Simulation summary

Q: What does RPBE+D4 give for the Mo(110)/double-layer graphene coincidence interface containing N (1 solute per 1.12 nm², 16:22 surface-cell coincidence, twist 6.2°, graphene strain -0.1% and -2.6%) (remark: not checked against measurements; an idealized interface, with no sites tried inside the graphene; its dispersion energy is unsure; its electronic state is unsure)?
A: The min E_seg vs. interstitial solute in bulk Mo (E_seg < 0: segregation favored) is -1.54 eV.